DFT results

1. β-phase Si3N4(0001) at coverages of 6.0 NH2 nm⁻² and 6.0 NH nm⁻², reaction Si-N-H* + Si2Cl6 → Si-N-Si(SiCl3)Cl2* + HCl (next cycle's ligand exchange; following N-H* + SiCl4 → N-SiCl3* + HCl and then N-SiCl3* + NH3 → N-SiCl2(NH2)* + HCl and then N-SiCl2(NH2)* + NH3 → N-SiCl(NH2)2* + HCl and then N-SiCl(NH2)2* + NH3 → N-Si(NH2)3* + HCl; the grafted Si is bonded to one NH of the surface; SiCl3 = trichlorosilyl), in-plane supercell area of 1.50 nm²: r2SCAN+rVV10 Si-N distance at the transition state (a bond that the reaction forms) 1.73 Å, N-H distance at the transition state (a bond that the reaction breaks) 1.45 Å, Si-Cl distance at the transition state (a bond that the reaction breaks) 3.67 Å, lower bound on the transition state's imaginary frequency 227 cm-1